First-principles data

amorphous Al2O3 surface bearing 7.2 OH groups per nm², reaction O-H* + MoOCl4 → O-MoOCl3* + HCl at a full inhibitor layer of butylphosphonic acid (bound by BuPO3H2 + OH* → PC4H10O3* + H2O; 5.4 per nm²), less one molecule per cell,, A = 1.11 nm² per cell; HSE06-D3(BJ)//r2SCAN+rVV10 (remark: not checked against measurements; one patch of a glass that a learned potential made; the reference layer relaxed to a lower form; the slab has a lower form); ΔE_rxn (separated reactants → separated products): 0.14 eV
reaction Al(Me-amd)(C2H5)* → Al(C2H5)* + Me-amd* on Al-terminated RuAl(100), Me-amd: N,N'-dimethylacetamidinate; RPBE//rev-vdW-DF2 (remark: this method puts whole depositions too far uphill); ΔEr (each adsorbed species calculated separately): 0.07 eV